Simulation summary

| compound | symmetry | case | method | mean density of states in a window of roughly ±0.4 eV centred on EF [states/eV per atom] | average in-plane normal stress (+ tensile, − compressive) [GPa] |
|---|---|---|---|---|---|
| Co2Pd3Si10 | I4/mmm | +1.6% biaxial strain in the (001) plane | GGA-PBEsol | 0.248 | 1.712 |